splitting of SiHOC(CH3)(CHC(CH3)(O))* on Ir(100) into co-product adsorbates acetylacetonate (acac*) and SiH*, acac: acetylacetonate by RPBE//rev-vdW-DF2 → activation barrier relative to the adsorbed reactant 0.23 eV
surface reaction N2O_ads → N2_ads + O_ads on Ru(0001) with 9.8 × 10¹⁴ cm⁻² of preadsorbed O, periodic surface cell of 1.02 square nanometres by rev-vdW-DF2 (remark: this method missed its lab check on clean surfaces' barriers; the barrier may be too high, as the path starts above the reactants' lowest state) → activation barrier relative to the adsorbed reactant 0.42 eV, activation barrier for the back reaction starting from separately adsorbed products 2.64 eV, transition-state level on the energy profile, with the gas-phase reactant as zero -0.30 eV, transition-state energy relative to that on the clean surface, both referenced to the gas phase 0.91 eV
reaction (CH3)3CNH2* → CH3C(CH2)(CH3)NH2* + H* on Rh(111) precovered with 1.3 hfac per nm², 1.57 nm² cell, hfac: hexafluoroacetylacetonate by RPBE//rev-vdW-DF2 → activation barrier relative to the adsorbed reactant 0.75 eV
breakdown of SiBrCH3 already adsorbed on molybdenum (110) into CH3* and SiBr* by r2SCAN+rVV10//rev-vdW-DF2 (remark: the same calculation in rev-vdW-DF2 missed its lab check) → activation barrier relative to the adsorbed reactant 0.36 eV